{"formula": "Al₂PBr", "sg": "No. 166", "case": "at 1.5 GPa", "xc": "LDA", "density of states within about 0.2 eV of the Fermi energy [states/eV per atom]": 0.433}
{"formula": "Ni₃Mn₃SbP₂", "sg": "No. 174", "case": "+1.2% biaxial strain in the (0001) plane", "xc": "GGA-PBE", "a-axis length [Å]": 6.197, "c-axis lattice parameter [Å]": 3.473, "D_calc [g/cc]": 7.541, "⟨dNN⟩ [Å]": 2.360, "minimum first-shell distance around Sb [Å]": 2.448, "longest Sb–X distance (X = first-shell neighbor) [Å]": 2.755}
{"formula": "SiC", "sg": "P-6m2", "xc": "non-SCC DFTB (tight binding)", "total-energy difference E − E_Imm2 [meV/atom]": 716.8}
{"formula": "Ni₂CoMn", "sg": "No. 47", "case": "+1% uniaxial strain along [001]", "xc": "PW91", "density of states within about 0.4 eV of the Fermi energy [states/eV per atom]": 1.188, "maximum atom-resolved spin moment [μB]": 2.899}
{"formula": "ThS₂", "sg": "No. 62", "case": "on the lattice of ThSe2", "xc": "GGA-PBEsol", "calculated band gap Eg [eV]": 1.40}
{"formula": "MnBaSe₂O₇", "sg": "No. 40", "xc": "r²SCAN", "maximum atom-resolved spin moment [μB]": 3.910}
{"formula": "GaMn₂CrN", "sg": "No. 123", "case": "-2% biaxial strain in the (001) plane", "xc": "LDA", "a-axis length [Å]": 3.640, "c-axis lattice parameter [Å]": 7.482, "D_calc [g/cc]": 8.229, "⟨dNN⟩ [Å]": 1.978, "minimum first-shell distance around Cr [Å]": 1.820, "longest Cr–X distance (X = first-shell neighbor) [Å]": 1.820}
{"formula": "BiPb₂YO₆", "sg": "No. 225", "xc": "GGA-PBE", "effective mass of electrons [m_0]": 0.33}
{"formula": "K3TaNb2O9", "sg": "P4mm", "case": "+3% uniaxial strain along [110]", "xc": "GGA-PBEsol", "a-axis length [Å]": 4.018, "c-axis lattice parameter [Å]": 11.99, "D_calc [g/cc]": 5.392, "⟨dNN⟩ [Å]": 2.125, "minimum first-shell distance around Nb [Å]": 1.907, "longest Nb–X distance (X = first-shell neighbor) [Å]": 2.087}
{"formula": "Zr₂SrBaO₆", "sg": "No. 38", "case": "+3.6% biaxial strain in the (001) plane", "xc": "GGA-PBEsol", "half-trace of the in-plane stress tensor (compression negative) [GPa]": 9.636}
{"formula": "Al3PAs2", "sg": "I-4m2", "case": "-1.5% uniaxial strain along [100]", "xc": "PET-OMat-S (machine-learned potential)", "average volume per atom [Å3/atom]": 22.4}
{"formula": "MoW₃O₁₂", "sg": "No. 123", "xc": "HSE06@PBE", "calculated band gap Eg [eV]": 1.82}